adsorbate-free TiN(111) ending in a top layer of Ti, etch step SF6(g) → 6 F (each on 3 Ti) + S (on 3 Ti) (SF6 breaking its S-F bond), 0.93 nm² supercell; r2SCAN+rVV10 (remark: not checked against measurements; no saddle was found; r2SCAN+rVV10's magnetism here may be an artefact); activation barrier (from the start of the path): 0.00 eV
beta-Ga2O3 [C2/m], Au on Ga's site, on the Ga site with 6 O neighbours at a mean 2.00 Å, net spin 0 μB at charge +2 and 1 μB at charge +1; DFT-HSE06 (remark: the host also self-traps holes; such energies were too low in their lab check); vertical emission energy if radiative (hole capture at charge +1): 0.11 eV; vertical photoionization energy (hole release from charge +2): 2.70 eV
H₂ adsorbed on Cl-precovered (9.2 nm⁻²) Si-terminated TaSi₂(101̄2), supercell area of 1.53 nm²; RPBE//rev-vdW-DF2 (remark: may include a further rebuilding of the surface; the layer is metastable; a rough estimate, and no saddle); energy to press the molecule through the layer, relative to the gas: 0.96 eV
As_Ga near the HfO₂/GaAs(110) interface, d = 1.1 Å from interface 2 on the GaAs side, lower GaAs (110) face contacting HfO₂, 3×As + 1×O coordination; DFT-r2SCAN (remark: one site in one model; a metastable level in HSE06; includes a wider rearrangement of the stack; the defect moves or rebonds away from this site; not converged with the cell's size; the same calculation in HSE06 missed its lab check); transition level above valence band of GaAs (-1/-2): 0.40 eV